DFT results

With DD-r2SCAN, we obtain for substitutional lead on the hafnium site in monoclinic HfO$_2$ in P2$_1$/c (spin-polarized, total moment 1 μB at charge state -1 and 0 μB at charge state -2) (remark: one charge is never the lowest (negative U); such values missed their lab check) a ΔE$_{rel}$ at q = -1, initial geometry q = -2 of 1.06 eV, a Huang–Rhys factor in charge state -1, starting from the geometry of charge state -2 of 20, an effective phonon energy ħΩ in charge state -1, along the -1/-2 configuration coordinate of 48 meV, a ΔE$_{rel}$ at q = -2, initial geometry q = -1 of 1.11 eV, a Huang–Rhys factor in charge state -2, starting from the geometry of charge state -1 of 21 and an effective phonon energy ħΩ in charge state -2, along the -1/-2 configuration coordinate of 46 meV.